Computed values

Formula & Space group & Case & Theory & Remark & Smallest-magnitude principal value of the ¹⁷⁷Hf hyperfine tensor [MHz] & Hafnium-177 hyperfine interaction tensor eigenvalue with the middle absolute value [MHz] & ¹⁷⁷Hf A-tensor eigenvalue of largest magnitude [MHz] \\
\hline
monoclinic HfO$_{2}$ & P2$_{1}$/c, monoclinic & Zr$_\text{Hf}$-Sr$_\text{Hf}$ pair, charge -1, spin 1/2, about C1 symmetry, nucleus: Hf with 7 O at 2.04 to 2.21 Å, 3.09 Å from the atom with the most spin & DFT-HSE06 & the isotropic part lacks core polarization & -6.33 & -6.42 & -7.25 \\